Calculated properties

According to LDA, the (110) surface of rock-salt LaSe (Fm-3m) (6.3 Å film) has a surface energy γ of 1.09 J/m².
At the MACE-MPA-0 (machine-learned potential) level, a neutral O interstitial in CsIO3 (R3m) (35-atom cell, from the pure elements) shows an E$_{form}$ of 1.16 eV.
At the PET-OMat-S (machine-learned potential) level, neutral germanium on the silicon site (Ge$_{\mathrm{Si}}$) (site 7 of 13) in GeSi$_{13}$ (No. 160) (Si-rich limit, 42-atom supercell) shows an E$_{form}$ of -0.01 eV.
According to PBE, an atomically thin sheet of PtSeTe (No. 156) (1L) has a calculated band gap of 0.00 eV.
At the PBEsol level, the (10-10) surface of Hf3Sb2S3 (P-62m) (18.8 Å film) shows an average nearest-neighbour interatomic distance of 2.546 Å, a geometric slab thickness excluding atomic radii of 17.26 Å and a minimum interatomic distance of 2.283 Å.
At the HSE06 level, the (1 1 0) surface plane of TiSnS$_{4}$ (titanium tin sulfide) (No. 74) (10.2 Å thick) shows a calculated smallest direct gap of 1.686 eV.
According to HSE06@PBE, a strontium substitutional on barium (Sr$_{\mathrm{Ba}}$) (site 2 of 2) in Ba$_{3}$Hf$_{2}$SnO$_{9}$ (barium hafnium tin oxide) (No. 123) (on 1 of 6 sublattice sites) has a calculated largest spacing between adjacent energy levels near the Fermi level of 4.437 eV and a calculated HOMO-LUMO gap of 4.437 eV.
At the r2SCAN level, Ni$_{6}$Sn$_{2}$BiSb (nickel tin bismuth antimonide) (No. 25) shows an electronic density of states near the Fermi level (within about 0.4 eV) of 0.478 states/eV per atom.
According to PBEsol, a sheet of NbW2S3Se3 has an electronic density of states near the Fermi level (within about 0.4 eV) of 0.360 states/eV per atom.
According to r2SCAN, a 3C-SiC(1 1 0) slab (No. 216) (10.8 Å thick hydrogen-passivated film) has an electron affinity (EA) of 3.11 eV.
At the PBEsol level, a neutral missing indium atom (V$_{\mathrm{In}}$) in InGaAlP$_{3}$ (indium gallium aluminum phosphide) (No. 44) (30 atoms/cell) shows a mean radial shift ⟨Δr⟩ of the defect's first neighbours (negative if inward) of -0.354 Å and a largest displacement magnitude among host-lattice atoms of 0.437 Å.
According to PBE+D3(BJ), an atomically thin sheet of ZrAsBr (No. 156) (thickness of 2 layers) has an electron effective mass of 1.42 m0.
According to PBE, a neutral missing oxygen atom (V$_{\mathrm{O}}$) (next to 1 Ge and 2 Sn) in ordered Sn$_{0.5}$Ge$_{0.5}$O$_{2}$ (No. 65) (24 atoms/cell) has a calculated largest spacing between adjacent energy levels near the Fermi level of 1.299 eV and a calculated HOMO-LUMO gap of 1.299 eV.
According to rVV10, an atomically thin sheet of ordered W$_{0.5}$Mo$_{0.5}$O$_{3}$ (No. 6) (1L) has an electron effective mass of 0.53 m0.
At the PBEsol level, a Sr$_{2}$NI(11$\bar{2}$0) slab (No. 166) (7.9 Å thick) shows a surface energy γ of 0.51 J/m².
According to LDA, an atomically thin sheet of SbAsO$_{4}$ has an IP of 6.99 eV.
According to HSE06, AlBN$_{2}$ (No. 156) (-2% biaxial strain in the (0001) plane, indexed on the ordered cell) has a calculated largest spacing between adjacent energy levels near the Fermi level of 4.882 eV and a calculated HOMO-LUMO gap of 4.882 eV.
According to rSCAN, the (1 0 0) surface plane of Na$_{5}$SrCaP$_{3}$ (sodium strontium calcium phosphide) (No. 119) (5.0 Å thick) (remark: doubtful: it includes the strain energy of another functional's geometry) has a surface energy γ of 0.37 J/m².
According to PBE, an ordered CsCl$_{0.2}$Br$_{0.8}$(1 0 0) slab (No. 87) (5.6 Å thick) has a calculated band gap of 4.80 eV.
At the PBE level, an arsenic substitutional on oxygen (As$_{\mathrm{O}}$) (site 3 of 6) in ordered Ta$_{1.5}$Nb$_{0.5}$O$_{5}$ (No. 38) (on 1 of 20 sublattice sites) (remark: doubtful: it includes the strain energy of another functional's geometry) shows an energy of substitution of 5.81 eV.
At the PET-OMAD-S (machine-learned potential) level, AlIn5P5As (P1) shows an incompressibility of 65 GPa.
At the PBE level, Janus PtSSe (No. 156) (remark: doubtful) shows an electronic density of states near the Fermi level (within about 0.2 eV) of 0.149 states/eV per atom.
According to PBE+D3(BJ), a niobium substitutional on tantalum (Nb$_{\mathrm{Ta}}$) in TaWS$_{4}$ (tantalum tungsten sulfide) (No. 187) (on 1 of 4 sublattice sites) has an energy of substitution of -0.02 eV.
According to rev-vdW-DF2, MgGe$_{5}$O$_{6}$ (No. 25) has a calculated band gap of 0.59 eV.
According to PBEsol, CaFe$_{2}$PAs (No. 107) has a ΔE$_{f}$ of -0.78 eV/atom.
At the rev-vdW-DF2 level, a neutral Sn-on-Ti antisite in TiSnSe2Te2 (Pm) (24-atom cell) shows an electronic density of states near the Fermi level (within about 0.4 eV) of 0.505 states/eV per atom.
According to PBEsol, an ordered HfSi$_{0.5}$Sn$_{0.5}$(0 1 0) slab (No. 11) (7.8 Å thick) has an average nearest-neighbour interatomic distance of 2.643 Å, a geometric slab thickness excluding atomic radii of 6.624 Å and a minimum interatomic distance of 2.396 Å.
According to PBE+D3(BJ), an arsenic substitutional on selenium (As$_{\mathrm{Se}}$) (3-fold site) in BiSbSeTe$_{2}$ (No. 8) (on 1 of 6 sublattice sites) has a calculated HOMO-LUMO gap of 0.000 eV.
At the HSE06@PBE level, the (110) surface of SnGeSSe (Pmc21) (14.6 Å film) shows a calculated band gap of 1.30 eV.
At the PBE level, a neutral missing cobalt atom (V$_{\mathrm{Co}}$) (4-fold site) in cubic Co$_{3}$O$_{4}$ (Co-rich limit, 28-atom supercell) (remark: doubtful) shows an E$_{form}$ of 1.65 eV.
According to PET-OMat-S (machine-learned potential), a carbon substitutional on nitrogen (C$_{\mathrm{N}}$) (site 3 of 6) in ordered Ga$_{0.5}$Al$_{0.5}$N (No. 1) (on 1 of 12 sublattice sites) has an energy of substitution of 4.13 eV.
According to PBE+D3(BJ), a sheet of Nb2S3Te (Pmn21) (3 layers) has an electronic density of states near the Fermi level (within about 0.2 eV) of 0.755 states/eV per atom.